{"formula": "zirconia", "sg": "#137", "case": "Ni interstitial (Ni_{i})", "xc": "r2SCAN", "remark": "a lower state may be missing", "local moment on the Ni atom (charge +1, in its PAW sphere) [μB]": 0.87}
{"formula": "α-aluminum fluoride", "case": "Ni interstitial (Ni_{i})", "xc": "r2SCAN", "remark": "a lower state may be missing", "local moment on the Ni atom (charge +1, in its PAW sphere) [μB]": 0.96, "local moment on the Ni atom (charge -1, in its PAW sphere) [μB]": 0.81}
{"formula": "α-alumina", "sg": "#167", "case": "Ni interstitial (Ni_{i})", "xc": "r2SCAN", "remark": "a lower state may be missing", "local moment on the Ni atom (charge +3, in its PAW sphere) [μB]": 0.78, "local moment on the Ni atom (charge +2, in its PAW sphere) [μB]": 1.54, "local moment on the Ni atom (charge +1, in its PAW sphere) [μB]": 0.88}